First-principles data

rev-vdW-DF2//r2SCAN+rVV10 run on clean GaP(110), etch step *PH + HCl(g) → Cl (on 1 Ga) + *PH-H (HCl splitting its H-Cl bond; once the site has reacted with 1 HCl), 1.25 nm² supercell (remark: not checked against measurements) finished: adsorption energy before reaction (negative if bound) = -0.75 eV, reaction energy (from the separated reactants to the product) = -0.45 eV
RPBE run on diffusion of ruthenium in bulk copper (remark: the same calculation in r2SCAN missed its lab check) finished: energy of the substitutional Ru above the most stable state of Ru there = 0.00 eV, energy of the pair of substitutional Ru and a vacancy on Cu sites above the most stable state of Ru there = 0.98 eV
B3LYP-D4/C-PCM with 12 explicit outer waters run on aqueous [In(C2H4NO2)3], octahedral, singlet, ligand bound by 3 amine N and 3 carboxyl O; ligand, in any protonation state: glycinate finished: mean bond length from In to the ligand's carboxyl O = 2.228 Å, mean bond length from In to the ligand's amine N = 2.244 Å, number of hydrogen bonds donated to the outer waters = 6, number of hydrogen bonds accepted from the outer waters = 6
HSE run on alpha-Al2O3 [R-3c], Ga on Al's site next to interstitial Cu, charge 0, spin 1/2, about C3 symmetry, nucleus: Al with 6 O at 1.85 to 2.00 Å, 2.79 Å from the atom with the most spin, mean of 3 alike (remark: this charge is never the stable one; the isotropic part lacks core polarization) finished: isotropic ²⁷Al hyperfine coupling a = -2.53 MHz, axial ²⁷Al hyperfine coupling b (A∥ = a + 2b) = 0.45 MHz
ωB97M-V/C-PCM//B3LYP-D4 run on B–O scission by aqueous F⁻ in borosilicate glass modeled as the B(OH)₂–OSi(OH)₃ cluster, 4 additional explicit H₂O, etchant at 1 mol L⁻¹, associative reaction path (remark: this method missed its lab check) finished: Gibbs energy barrier at 25 °C (largest rise from the reactants or any minimum reached first) = 62.0 kJ/mol, log10 of the Eyring rate per bond in s⁻¹ (25 °C, 1 mol/L of etchant) = 1.9
PBEsol on HSE06 geometries run on m-HfO₂, nearest-neighbor Zr_{Hf}–C_{O} pair, charge +1, spin 1/2, on the O site with 3 Hf at a mean 2.08 Å, about C1 symmetry, nucleus: O with 1 C at 1.45 Å, 2 Hf at 2.21 Å and 1 Zr at 2.22 Å, 1.45 Å from the atom with the most spin finished: isotropic ¹⁷O hyperfine coupling a = -5.86 MHz, axial ¹⁷O hyperfine coupling b (A∥ = a + 2b) = -12.3 MHz, quadrupole coupling eQVzz/h of ¹⁷O = -6.77 MHz, net spin on the atom (in its Voronoi cell) = 0.079 electrons
r2SCAN on HSE06 geometries run on monoclinic ZrO2 [P21/c], Ca on Zr's site next to Cl on O's site, charge -2, spin 1/2, on the O site with 3 Zr at a mean 2.09 Å, about C1 symmetry, nucleus: Cl with 2 Zr at 2.44 to 2.47 Å, 3 O at 2.62 to 2.78 Å and 1 Ca at 2.66 Å, part of the defect, 2.47 Å from the atom with the most spin finished: quadrupole coupling eQVzz/h of ³⁵Cl = -12.3 MHz, net spin on the atom (in its Voronoi cell) = 0.013 electrons
r2SCAN ΔSCF on HSE06 geometries run on SiO₂ on InGaZnO₄ (both amorphous, model 2), Zn atom (bonded to 2 O at 1.91 to 1.93 Å and 1 N at 1.92 Å; bonded to the added N; 1.0 Å into the amorphous InGaZnO4 from the interface) at an O vacancy with 2 N in place of 2 O beside it (charge 0; 2.6 Å into the amorphous InGaZnO4 from the interface) in a stack (remark: atoms' shifts narrowly missed their lab check; one small model of the interface; includes a wider rearrangement of the stack; atoms move off their sites) finished: core-level Zn 2p binding-energy shift (relative to the mean line inside the amorphous InGaZnO4 without the defect) = -0.01 eV